With PBEsol+DMFT, we obtain for the (110) surface plane of molybdenum gallium oxide (MoGaO₄) (#109) (6.9 Å film) a maximum long-time d-shell magnetic moment in the paramagnetic phase of 1.217 μ_B and a highest instantaneous on-site magnetic moment of the d electrons of 1.860 μ_B.

With PBEsol+DMFT, we obtain for the Au_Cu defect in magnesium copper oxide (Mg₄CuO₅) (#139) (1 in 5) a maximum long-time d-shell magnetic moment in the paramagnetic phase of 0.909 μ_B and a highest instantaneous on-site magnetic moment of the d electrons of 0.979 μ_B.

Calculations on Mg3HfCo8 (P3m1) with PBEsol+DMFT yield a maximum long-time d-shell magnetic moment in the paramagnetic phase of 0.461 μ_B and a highest instantaneous on-site magnetic moment of the d electrons of 1.478 μ_B.

Calculations on the Fe-Ni compound Fe₄Ni (#166) with PBEsol+DMFT yield a maximum long-time d-shell magnetic moment in the paramagnetic phase of 1.850 μ_B, a highest instantaneous on-site magnetic moment of the d electrons of 2.420 μ_B and a mass enhancement m*/m of 3.893.

Calculations on the Co-Pd compound Co₅Pd (#123) with PBEsol+DMFT yield a maximum long-time d-shell magnetic moment in the paramagnetic phase of 1.046 μ_B, a highest instantaneous on-site magnetic moment of the d electrons of 1.696 μ_B and a mass enhancement m*/m of 2.574.

Calculations on the Gaᵢ× defect in zinc chromium gallium selenide (Zn₂Cr₃GaSe₈) (#166) (28-atom cell) with PBEsol+DMFT (remark: not the ground state) yield a maximum long-time d-shell magnetic moment in the paramagnetic phase of 3.494 μ_B and a highest instantaneous on-site magnetic moment of the d electrons of 3.668 μ_B.

Calculations on nickel antimonide (Ni₃Sb) (#221) with PBEsol+DMFT yield a maximum long-time d-shell magnetic moment in the paramagnetic phase of 0.094 μ_B, a highest instantaneous on-site magnetic moment of the d electrons of 0.981 μ_B and a mass enhancement m*/m of 1.487.

With PBEsol+DMFT, we obtain for the Mo_Cu defect in 3R beta-CuCNS (#160) (1 in 8) a maximum long-time d-shell magnetic moment in the paramagnetic phase of 0.625 μ_B and a highest instantaneous on-site magnetic moment of the d electrons of 1.540 μ_B.